DFT results

Within HSE06, the (111) surface plane of cubic Pd₆Ag₂B (palladium silver boride) [Fm3̄m] (4.6 Å slab) (remark: doubtful) is found to have a vacuum work function of 4.89 eV.

Within HSE06, carbon-site sulfur in hexagonal titanium aluminum carbide 312 (Ti₃AlC₂) [P6₃/mmc] (1 of 16 replaced) is found to have a density of states N(E) averaged over approximately EF ± 0.4 eV of 0.248 states/eV per atom.

Within HSE06, the (110) surface plane of tetragonal RuNbO₄ (ruthenium niobium oxide) [I4₁md] (7.2 Å slab) is found to have a maximum site-projected spin moment of 0.725 μB.

Within r²SCAN, the (110) surface plane of tetragonal MgHf₂Zr intermetallic [P4mm] (4.4 Å slab) is found to have a density of states N(E) averaged over approximately EF ± 0.2 eV of 1.063 states/eV per atom.

monoclinic Ga₆PSb₃As₂ [C2] was studied in HLE17 (remark: doubtful: the gap is so narrow that the bands may be crossed or inverted), where its calculated Eg equals 0.07 eV.

The (001) surface of HfB [Cmcm] (6.4 Å film) was studied in optB86b-vdW, where its vacuum work function equals 3.51 eV.

the (100) tetragonal ordered Rb₀.₈K₀.₂F surface [I4/mmm] (3.9 Å slab) was studied in PBEsol, where its calculated Eg equals 4.77 eV.

Within HSE06, the (110) surface plane of tetragonal Mg₃AgCu₂ intermetallic [P4/mmm] (4.4 Å slab) (remark: doubtful: it includes the strain energy of another functional's geometry) is found to have a surface energy γ of 0.90 J m⁻².

The (11-20) surface of HgSnS [P3m1] (3.9 Å film) was studied in PBEsol, where its E_vac − E_CBM equals 3.82 eV.

Within PBEsol+DMFT, a neutral nickel vacancy in monoclinic BaFeNiP₂ (barium iron nickel phosphide) [C2] (30 atoms per supercell) is found to have a largest persistent d-electron local moment in the paramagnet of 0.903 μB and a maximum equal-time d-shell moment of 1.941 μB.

Within r²SCAN, tetragonal YAlN₂ (yttrium aluminum nitride) [P4/mmm] is found to have an atomic volume of 12.1 Å3/atom.

The (110) surface of PtNiGa [C2/m] (10.2 Å film) was studied in HSE06, where its vacuum work function equals 4.85 eV.

Within PBEsol, orthorhombic Ta₄Co₃Ir₃Al₆ intermetallic [Fmm2] is found to have a theoretical density of 11.97 g/cm³, a nearest-neighbor distance averaged over all atoms of 2.658 Å, a lattice constant a of 7.604 Å, a length of lattice vector b of 7.674 Å, a unit-cell parameter c of 15.59 Å and an average bond length from Co to its 12 closest atoms of 2.703 Å.

A neutral oxygen vacancy in tetragonal uranium oxytelluride (UOTe) [P4/nmm] (pure-element reservoirs, 24-atom supercell) was studied in SevenNet-l3i5 (machine-learned potential), where its defect formation enthalpy ΔHf equals 5.23 eV.

A neutral zinc-on-gallium antisite (4-fold site) in tetragonal ZnGa₅O₈ (zinc gallium oxide) [I4̄m2] (28 atoms per supercell) was studied in r²SCAN, where its average outward displacement of the defect's nearest neighbors equals 0.044 Å and its largest displacement of a host atom equals 0.048 Å.

The (100) surface of SrMnSb2 [P4/nmm] (8.7 Å film) was studied in PBEsol (remark: not the ground state), where its magnetic moment equals 0.62 Bohr magnetons per atom.

Within HSE06, the (110) surface plane of tetragonal MnFe₂PdNi₂ intermetallic [P4/mmm] (5.5 Å slab) is found to have a density of states N(E) averaged over approximately EF ± 0.2 eV of 0.287 states/eV per atom, a spin polarisation of the electronic states near the Fermi level of -33.75 % and a maximum site-projected spin moment of 4.288 μB.

Within r²SCAN, sodium-site potassium in orthorhombic NaAgF₄ (sodium silver fluoride) [Fmmm] (1 of 4 replaced) is found to have a calculated largest spacing between adjacent energy levels near the Fermi level of 4.446 eV and a calculated energy separation between the highest filled and lowest empty states of 1.817 eV.

The (100) surface plane of tetragonal BaRh₂Zn₂ intermetallic [I4/mmm] (9.0 Å slab) was studied in HISS (remark: doubtful: it includes the strain energy of another functional's geometry), where its surface energy γ equals 1.12 J m⁻².

A neutral copper vacancy (next to 4 Ag, 6 Cu and 2 Ti) in orthorhombic Ti₃AgCu₄ intermetallic [Pmm2] (32 atoms per supercell) was studied in rev-vdW-DF2, where its density of states N(E) averaged over approximately EF ± 0.4 eV equals 0.857 states/eV per atom.

The (010) surface of MnFe4PtNi2 [Cm] (5.4 Å film) was studied in PBEsol, where its magnetic moment equals 2.09 Bohr magnetons per atom.

Within r²SCAN+SOC, substitutional aluminum in α-titanium (1 of 36 replaced) is found to have a density of states N(E) averaged over approximately EF ± 0.4 eV of 1.105 states/eV per atom.

Within PBEsol, LaAuSi [P63/mmc] is found to have a heat of formation of -0.88 eV atom⁻¹.

The (101̄0) surface plane of hexagonal Sc₃PtGa₂Al₃ intermetallic [P6̄2m] (5.8 Å slab) was studied in v2-sregTM, where its vacuum work function equals 3.72 eV.

Within PET-MAD-S 1.6 (machine-learned potential), rhombohedral Rh₃Cu₃S₈ (rhodium copper sulfide) [R3̄m] is found to have a shear modulus (VRH average) of 37.64 GPa, a Young's modulus (Voigt–Reuss–Hill average) of 100.9 GPa, a C11 of 162.2 GPa, a C12 of 82.51 GPa, a C13 of 77.34 GPa and a C33 of 150.7 GPa.

Within LDA, tetragonal MnGe₄Se₅ [I4] is found to have a maximum site-projected spin moment of 4.083 μB.

Within HSE12, a neutral H interstitial in MgAgF4 [P21/c] (24-atom cell) is found to have a density of states N(E) averaged over approximately EF ± 0.4 eV of 0.182 states/eV per atom.

the (100) orthorhombic ordered CdS₀.₆Se₀.₂Te₀.₂ surface [Imm2] (6.4 Å slab) was studied in r²SCAN, where its ionization potential equals 5.52 eV.

A 2D form of monoclinic ordered Sn₀.₆Ge₀.₄S₀.₄Se₁.₆ [Cm] (2-layer slab) was studied in r²SCAN+rVV10 (remark: doubtful), where its ionization potential equals 6.19 eV.

The (110) surface plane of tetragonal Ba₂Se₃ (barium selenide) [I4₁md] (10.7 Å slab) was studied in HISS+SOC, where its ionization potential equals 5.48 eV.

P substituting for Te (site 1 of 2) in Y8GaTe4S3 [R-3m] (1 in 8) was studied in r²SCAN+SOC (remark: doubtful: it includes the strain energy of another functional's geometry), where its ΔE_sub equals -0.38 eV.

The (0001) surface plane of trigonal Ca₃Mg₄Y₂ intermetallic [P3̄m1] (10.2 Å slab) was studied in HSE06 (remark: doubtful: it includes the strain energy of another functional's geometry), where its surface energy γ equals 0.51 J m⁻².